First-principles data

melilite-type Be2La2GeO7 | DFT (r2SCAN) | C11: 264 GPa | C12: 113 GPa | C13: 96.4 GPa | C33: 235 GPa | C44: 70.9 GPa | C66: 84.8 GPa